DFT results

crystal; symmetry; functional; K_0 [GPa]
C₄H₄O₅N; P-1; r²SCAN+rVV10; 23
NiBiO₃; R3; r²SCAN+U; 137